{"formula": "Ce-doped MgZnO2 (Pmc2₁) with 3.12% of the Zn sites replaced by Ce (6.6×10²⁰ cm⁻³)", "case": "ordered alloy, periodic array of neutral dopants, at the undoped r2SCAN lattice, no spin-orbit coupling", "xc": "LAK on r²SCAN geometries", "remark": "the same calculation in HSE06 missed its lab check", "theoretical energy gap change due to doping, between the band edges of host character [eV]": 0.028}
{"formula": "InGaZnO4 (R3m) with H on 1% of the O sites (4.9×10²⁰ cm⁻³)", "case": "crystal with Ga and Zn in separate layers, periodic array of neutral dopants, site beside 1 Ga and 3 Zn, at the undoped r2SCAN lattice, no spin-orbit coupling", "xc": "r2SCAN", "remark": "the same calculation in HSE06 missed its lab check", "theoretical energy gap change due to doping, between the band edges of host character [eV]": 0.087}
{"formula": "Y-doped InSb (F-43m, 4.5×10²⁰ cm⁻³, 3.12% of In sites substituted)", "case": "periodic array of neutral dopants, at the undoped r2SCAN+rVV10 lattice, no spin-orbit coupling", "xc": "r2SCAN", "remark": "the same calculation in HSE06 missed its lab check", "theoretical energy gap change due to doping, between the band edges of host character [eV]": 0.144}